Calculated properties

monoclinic HfO2 (P21/c), S on O's site, on the O site with 3 Hf neighbours at a mean 2.08 Å, net spin 0 μB at charge +2 and 1 μB at charge +1 / HISS (remark: it has rearranged away from the named sites; a lower electronic state was found; one charge is never the lowest (negative U); the host also self-traps holes; such values missed their lab check) / vertical optical emission energy, defect to valence band, charge +1 before capture 0.41 eV / vertical photoionization energy for hole emission from charge state +2 5.55 eV